First-principles data

MoNaF4 in P21/c, monoclinic was studied in HSE06 hybrid DFT, where its computed band-gap energy equals 4.00 eV.
Within HSE06 hybrid DFT, NiCrO4 in Cmcm is found to have a computed band-gap energy of 3.08 eV.